DFT (PBE) gives monoclinic AgIn(1 0 0) (No. 12) (14.4 Å film) a surface energy of 0.4 J/m².